Computed values

Q: What does HSE06 give for a Ge atom (bonded to 4 Ge at 2.48 to 2.59 Å; 1.3 Å into the Ge from the interface) in a stack of GeO2 on Ge(001) (remark: one small model of the interface)?
A: The IAO-derived net atomic charge q(Ge) in the ground state is -0.04 e.

Q: What does HSE06 give for a Ge atom (bonded to 1 Si at 2.40 Å and 2 Ge at 2.45 to 2.60 Å; 2.1 Å from the defect's centre; 4.9 Å into the Si0.5Ge0.5 from the interface) at a Ge vacancy (charge 0; 3.5 Å into the Si0.5Ge0.5 from the interface) in a stack of pseudomorphic Si0.5Ge0.5 on Si(001) (remark: one small model of the interface)?
A: The IAO-derived net atomic charge q(Ge) in the ground state is -0.04 e.